Within B2GP-PLYP-D3(BJ)//ωB97X-D3(BJ), the gas-phase dissociation RuCl(CO) → Ru(CO) + Cl (remark: not checked against measurements; a ground state's spin is unsure) is found to have a bond dissociation energy at 0 K of 3.45 eV. Within CCSD(T)//ωB97X-D3(BJ), the gas-phase dissociative ionization e⁻ + 4-FC6H4NH2 → C6H6N⁺ (SMILES Nc1cc[c]cc1) + F + 2 e⁻ (parent molecule: 4-fluoroaniline) is found to have a minimum energy thermochemically required for the reaction at 0 K of 13.09 eV. gaseous PtBr2(CO)2⁺ (doublet, cation of: dibromodicarbonylplatinum) was studied in ωB97X-D3(BJ), where its central atom–ligand distance d(Pt–Br) equals 2.415 Å, its central atom–ligand distance d(Pt–C) equals 1.931 Å, its Br-Pt-Br bond angle equals 70 °, its narrowest Br–Pt–C angle equals 98 °, its maximum Br–Pt–C valence angle equals 168 ° and its C-Pt-C bond angle equals 94 °. Ir in an interstitial position in quartz (O₂Si) (P3₂21, No. 154) (spin magnetic moments of 0 and 1 μB in charge states -1 and -2, respectively, metastable in charge state -1) was studied in DD-r²SCAN (remark: such values missed their lab check), where its emission FWHM at 0 K for electron capture in charge state -1 equals 0.64 eV and its luminescence band width at 0 K for capture of a hole by the defect with charge -2 equals 0.58 eV. the H-transfer step from adsorbed CH₃N(CH₂)CH₃ to the Mo(110) surface, CH₃N(CH₂)CH₃* → CH₃N(CH₂)CH₂* + H* was studied in harmonic transition-state theory on optB88-vdW//rev-vdW-DF2 (remark: the same calculation in rev-vdW-DF2 missed its lab check on barriers), where its log10 of the forward rate coefficient in s⁻¹ at 200 °C equals 6.5, its log10 of the forward rate coefficient in s⁻¹ at 300 °C equals 7.6, its log10 of the forward rate coefficient in s⁻¹ at 400 °C equals 8.4 and its base-10 logarithm of the per-site reverse rate constant in s⁻¹ at 300 °C and unit coverages equals 3.0. Within r²SCAN+rVV10, La-doped polar orthorhombic (Pca2_1) HfO₂ with La on 6.25% of cation sites, compensating vacancies on 1.56% and uncompensated vacancies on 1.56% of the O sites (mechanically free, single Hf₃₀La₂O₆₂ SQS, monodomain, long axis as 1, polarization as 3, sign of P taken from the fluorite reference) (remark: not checked against measurements) is found to have a piezoelectric modulus e33 of -1.53 C/m2, a piezoelectric modulus e31 of -1.60 C/m2, a piezoelectric modulus e32 of -1.56 C/m2, a piezoelectric modulus e15 of -0.27 C/m2 and a piezoelectric modulus e24 of 0.56 C/m2. Si3Ge (P-4m2) with As on 3.12% of the Ge sites (3.8×10²⁰ cm⁻³) (ordered alloy, periodic array of neutral dopants, at the undoped r2SCAN lattice, no spin-orbit coupling) was studied in r2SCAN meta-GGA (remark: the same calculation in HSE06 missed its lab check), where its calculated shift in bandgap energy from the undoped to the doped crystal (host-like band edges) equals -0.061 eV. Within RPBE//r²SCAN+rVV10, the ligand transfer F* + Sn(acac)2 → acac* + SnF(acac), which hands acac to a top La atom (originally bonded to 9 F) on LaF₃ (0001) (surface unit cell of 1.33 nm²) (remark: not checked against measurements) is found to have a ΔE_ads before reaction (negative if bound) of 0.67 eV and an energy of the adsorbed products relative to the separated reactants, before desorption of 0.70 eV. Within DFT (PBEsol), a single Rh adatom at a B-type step on Rh(111) with Ti in every other edge site (remark: the same calculation in r2SCAN+rVV10 missed its lab check on barriers; the adatom is metastable, as it's lower once it enters or rearranges the surface; the added element's arrangement is assumed) is found to have a diffusion barrier for hops on the terrace above the step of 0.202 eV, a migration barrier along the step bottom, by hopping of 0.593 eV, a step-descent barrier by hopping, from the upper step edge of 0.794 eV, an Ehrlich-Schwoebel (ES) barrier, hopping mechanism, as descent saddle minus terrace saddle of 0.073 eV, a descent saddle-point energy for the exchange mechanism, relative to the upper-edge adsorption site of 0.012 eV and a saddle-point energy for step descent by exchange relative to the terrace-diffusion saddle point of -0.709 eV. MoOCl₄ adsorbed on the silicon-terminated (112) face of tetragonal MoSi₂ already carrying 16.9 silicon adatoms per square nanometer (1.24 nm² surface supercell) was studied in RPBE//rev-vdW-DF2 (remark: the same calculation in rev-vdW-DF2 missed its lab check on clean surfaces; the surface itself rearranges; the layer rearranges into a lower form than its reference; it may split as it lands; the layer has a lower arrangement that the search missed), where its ΔΔE_ads vs. clean surface (positive = weaker binding) equals 0.41 eV. Within harmonic transition-state theory on RPBE//rev-vdW-DF2, the reaction SiH3SiH2SiH2* → SiH2SiH2* + SiH3* on Si-terminated tetragonal WSi2(112) is found to have a log10 of the forward rate coefficient in s⁻¹ at 200 °C of 4.3, a log10 of the forward rate coefficient in s⁻¹ at 300 °C of 5.7, a log10 of the forward rate coefficient in s⁻¹ at 400 °C of 6.8 and a base-10 logarithm of the per-site reverse rate constant in s⁻¹ at 300 °C and unit coverages of -3.1. An unsupported Ø 1.2 nm nanowire with [110] axial orientation, made of cubic AlPt (P2₁3, No. 198) (wire stoichiometry Al₂₇Pt₂₇, 54 atoms in the 1D unit cell) was studied in RPBE on rescaled r²SCAN geometries (remark: this method missed its lab check on elements' work functions), where its Φ equals 4.51 eV. Within PBEsol on r²SCAN geometries, substitutional rhodium on an tungsten site in a-W₃₆Si₁₄N₅₀ (averaged over the different sites) (remark: not checked against measurements; a learned potential made the glass; some hops differ from the host atom's; only 2 sites gave a value; sites were chosen for an easy hop of the host's atom) is found to have a defect-pair binding energy with a neighbouring V_W (positive: attractive, negative: repulsive) of 0.19 eV. Within harmonic transition-state theory on r²SCAN+rVV10//rev-vdW-DF2, the reaction Al(C2H5)2(acac)* → Al(C2H5)(acac)* + C2H5* on Al/Ir-terminated IrAl(110) (acac: acetylacetonate) (remark: the same calculation in rev-vdW-DF2 missed its lab check on barriers) is found to have a base-10 logarithm of the per-site reverse rate constant in s⁻¹ at 300 °C and unit coverages of 3.2 and a log10 of the fraction of gas-phase collisions with the surface that lead to reaction at 300 °C of 0.0. Within ωB97M-V//ωB97X-D3(BJ), gaseous InMe2(OPh) (name: dimethyl(phenoxo)indium) is found to have a C 2p weight in the hole orbital created by vertical ionization of 73 %, an O 2p weight in the hole orbital created by vertical ionization of 23 % and a √⟨r²⟩ of the orbital emptied upon vertical ionization of 2.0 Å. A Ga atom (neighbours O at 1.83, 1.84, 1.88 and 1.94 Å; nearest metal Ga at 2.80 Å; 2.63 Å from the defect) at interstitial H (charge 0; as H on metal; nearest metals Ga at 2.1 Å, Ga at 2.1 Å, Ga at 2.6 Å, Ga at 3.0 Å and Ga at 3.1 Å) in a-InGaO (In:Ga = 1:5) was studied in HSE06 on r²SCAN geometries (remark: a learned potential made the glass; this form is never the stable one in HSE06), where its site-projected s spin magnetisation (PAW sphere) equals -0.002 electrons, its l = 1 projected spin population in the atom's PAW augmentation sphere equals -0.003 electrons and its d-orbital spin population in the atom's PAW sphere equals 0.000 electrons. a free pair of neutral lithium and krypton atoms (lowest unrestricted SCF solution located) was studied in scalar-relativistic r²SCAN, where its ⟨S^2⟩ at 2.4 Å separation equals 0.75, its ⟨S^2⟩ at 2.6 Å separation equals 0.75, its ⟨S^2⟩ at 2.8 Å separation equals 0.75, its ⟨S^2⟩ at 3 Å separation equals 0.75 and its ⟨S^2⟩ at 3.25 Å separation equals 0.75. the gas-phase reaction GeBr → Ge + Br was studied in PBE0-D3(BJ), where its bond dissociation enthalpy (BDE) at 298 K equals 339.2 kJ mol⁻¹ and its ΔrS(298 K, 1 bar) equals 86 J/(mol K). the AlF⁺ + OH⁻ channel in the electron-impact ion-pair dissociation of gas-phase AlF(OH) was studied in CCSD(T)//ωB97X-D3(BJ) (remark: not checked against measurements), where its minimum energy thermochemically required for the reaction at 0 K equals 11.18 eV. The band of the antisymmetric C-H stretch of CH3 bonded to C (mixed with the antisymmetric C-H stretch of CH3 bonded to N; 8 modes per cell) at the reacting site after the step Hf(NEtMe)4 → Hf(NEtMe)3* + NEtMe* on p(2×2) asymmetric-dimer phase of bare Si(100) (1.2 nm² supercell) was studied in r²SCAN+rVV10 (remark: the product may have lower forms), where its intensity-weighted ⟨ν̃_harm⟩ equals 3082 1/cm, its 0→1 transition wavenumber (Morse oscillator estimate) equals 2953 1/cm and its harmonic frequency with H replaced by D equals 2281 1/cm. the gas-phase abstraction reaction of O atoms with SiH(CH₃)₃ to give SiH(CH₂)(CH₃)₂ and OH was studied in transition-state theory with Eckart tunneling on r²SCAN-D4//ωB97X-D3(BJ), where its log10 k at 100 °C (high-pressure limit, k in cm³ molecule⁻¹ s⁻¹) equals -9.4, its log10 k at 200 °C (high-pressure limit, k in cm³ molecule⁻¹ s⁻¹) equals -9.7, its log10 k at 300 °C (high-pressure limit, k in cm³ molecule⁻¹ s⁻¹) equals -9.9 and its log10 k at 400 °C (high-pressure limit, k in cm³ molecule⁻¹ s⁻¹) equals -10.1. Within optB88-vdW//r²SCAN+rVV10, the reaction [C4H7O2]* + Hf(NMe2)4 → NMe2* + [C4H7O2]Hf(NMe2)3 (Hf(NMe2)4 = tetrakis(dimethylamido)hafnium) at a full inhibitor layer of butanoic acid (bound by nPrCOOH + NH2* → C4H7O2* + NH3; 4.3 per nm²), less one molecule per cell, on amorphous Si3N4 with 4.3 NH2 and 4.3 NH per nm² (1.16 nm² cell) (remark: not checked against measurements; a higher saddle may lie on the way; its edge-sharing tetrahedra may be unusually reactive; one patch of a glass that a learned potential made; the slab has a lower form) is found to have a transition-state energy relative to the separated reactants of 1.96 eV and a transition-state energy relative to the adsorbed state of 2.93 eV. the reaction CO* → C* + O* on Al-terminated θ-CuAl2(001) was studied in rev-vdW-DF2 (remark: not checked against measurements), where its energy change of the surface reaction, each species adsorbed on its own equals -2.10 eV. Within r²SCAN on r²SCAN+rVV10 geometries, a slab model of the tetragonal ZrO₂ (110) surface (P42/nmc, free-standing, 6 cation layers) (indices for (a, b, c) = (3.6, 3.6, 5.2) Å, 4 H₂O(ads) per 26 Å² on each side) (remark: not checked against measurements) is found to have a relative energy ΔE taking the bulk m-phase (P21/c) and isolated H₂O at 0 K as zero of -206.9 meV per cation and an energy of the parent bulk crystal relative to the bulk monoclinic (P21/c) phase of 79.8 meV per cation. centrosymmetric orthorhombic (Pbcn) HfO₂ with Gd dopants on 6.25% and Ta dopants on 6.25% of the metal sites (0 GPa, Hf₂₈Gd₂Ta₂O₆₄ quasirandom supercell, single configuration) was studied in r2SCAN meta-GGA (remark: not checked against measurements), where its total energy difference with respect to the polar Pca2_1 polymorph equals 16.6 meV per formula unit. a short-circuited metal-ferroelectric-metal capacitor of P4mm BaTiO₃(001) with RuO₂-terminated SrRuO₃(001) as the metal (17-cation-layer film, BaO termination, biaxial epitaxial strain of -1%, SrRuO₃ (cubic perovskite) strained to the film lattice, abrupt monodomain model) was studied in r²SCAN+rVV10 (remark: not checked against measurements; sensitive to spin; a band edge is near the Fermi level in r2SCAN+rVV10, so carriers may spill into the film), where its D-field in the middle of the film equals 26.5 μC/cm². Within r²SCAN on HSE06 geometries, a Si vacancy adjacent to Cl on the C site in 4H-CSi (4H polytype, charge +2, spin 3/2, on the hexagonal site of Si and the quasi-cubic site of C, about Cs symmetry, nucleus: Cl with 3 Si at 2.29 to 2.34 Å, part of the defect, 3.04 Å from the atom with the most spin) (remark: a state with opposed spins is lower; the ground state is unsure; the isotropic part lacks core polarization; in a test radical the isotropic part was over 25% off the all-electron value) is found to have a Fermi contact term for ³⁵Cl of 19.6 MHz and an axial part b of the chlorine-35 hyperfine interaction (where A∥ = a + 2b) of 2.13 MHz. An O vacancy adjacent to a N-on-O antisite in sinoite (N₂OSi₂) (charge 0, spin 1/2, about Cs symmetry, nucleus: Si with 4 N at 1.69 to 1.73 Å, 1.69 Å from the atom with the most spin, mean of 2 alike) was studied in HSE06 hybrid DFT, where its ∫(ρ↑ − ρ↓) dV over the atom's Voronoi cell equals 0.001 electrons, its l = 0 projected spin population in the atom's PAW sphere equals -0.004 electrons, its local p-channel spin population (PAW-sphere projection) equals -0.009 electrons and its d-orbital spin population in the atom's PAW sphere equals 0.007 electrons. acid hydrolysis of the Si–N bond in SiH(NH₂)₂-NHSiH₃ (a cluster model of H-rich nitride or polysilazane) by H₃O⁺ in aqueous solution (plus 3 explicit H2O, etchant conc. 1 M, proceeding associatively) was studied in ωB97M-V/C-PCM//B3LYP-D4 (remark: this method missed its lab check), where its relative Gibbs energy of intermediate 4 (adduct, 25 °C, separated reactants taken as zero) equals -37.7 kJ mol⁻¹, its Gibbs energy at 25 °C of transition state 5 (3 hydrogen transfers) with respect to the infinitely separated reactants equals -8.6 kJ mol⁻¹, its relative Gibbs energy of intermediate 5 (adduct, 25 °C, separated reactants = 0) equals -89.7 kJ mol⁻¹, its free energy of the sixth transition state (Si-N bond breaking) relative to the isolated reactants at 25 °C equals -75.7 kJ mol⁻¹ and its ΔG of the product complex vs. separated reactants (25 °C) equals -114.8 kJ mol⁻¹. Within r²SCAN molecular dynamics, one impact of a neutral 14.3 eV Xe atom on adsorbate-free Pt(111) (incident angle 45° (0° = normal), undeflected path 1.34 Å from one Pt and 1.03 Å from a second, both in the top layer, sample at 0 K, depths referenced to the topmost host atom, negative outward) (remark: one trajectory, not a mean) is found to have a distance from the impinging particle to its closest neighbor after 89.4 fs of simulation time of 2.09 Å, a distance from the impinging particle to its closest neighbor after 97 fs of simulation time of 2.05 Å, a distance from the impinging particle to its closest neighbor after 131.4 fs of simulation time of 2.32 Å, a distance from the impinging particle to its closest neighbor after 173.1 fs of simulation time of 2.89 Å, a distance from the impinging particle to its closest neighbor after 213 fs of simulation time of 3.84 Å and a distance from the impinging particle to its closest neighbor after 253.1 fs of simulation time of 4.68 Å. The reaction Ru(dmbd)(CO)3 → Ru(dmbd)(CO)2* + CO* (Ru(dmbd)(CO)3 = tricarbonyl(2,3-dimethylbutadiene)ruthenium) at a full inhibitor layer of acetylacetone (enol) (bound by Hacac → C5H7O2* + ½ H2; 2.7 per nm²) on Cu(111) (clean surface) (1.48 nm² surface unit cell) was studied in r²SCAN+rVV10 (remark: not checked against measurements; the inhibitors move aside, over an unknown barrier), where its transition-state energy relative to the separated reactants equals 0.21 eV, its transition-state energy relative to the adsorbed state equals 0.81 eV and its ΔE, separated reactants → adsorbed products equals 0.11 eV. the reaction Ru(chd)(CO)3* + O* → Ru(chd)(CO)2* + CO2* on Ru(0001) precovered with 7.5 O per nm² (1.59 nm² cell, chd: 1,3-cyclohexadiene) was studied in harmonic transition-state theory on r²SCAN+rVV10//rev-vdW-DF2 (remark: the same calculation in rev-vdW-DF2 missed its lab check on clean surfaces' barriers; the barrier may be too low, as DFT didn't follow the whole path; DFT didn't follow the whole path; may be too fast, as any rise to the separated fragments isn't counted), where its log10 of the forward rate constant in s⁻¹ at 200 °C, per site at unit coverages equals -9.6, its log10 of the forward rate constant in s⁻¹ at 300 °C, per site at unit coverages equals -5.6 and its log10 of the forward rate constant in s⁻¹ at 400 °C, per site at unit coverages equals -2.7.